First-principles data

* clean Si(100) (p(2×2), buckled dimers), recoil ejection of Si from the surface, kick 25° from the outward normal at a random open azimuth to the Si atom, which has 3 Si-Si bonds to the surface and is outermost, 1.18 nm² cell at 0 K, one trajectory after a recoil of 9.555 eV: r2SCAN molecular dynamics kinetic energy of the Si along the normal (at 79.77 fs) 0.77 eV, kinetic energy of the Si along the normal (at 104.48 fs) 0.44 eV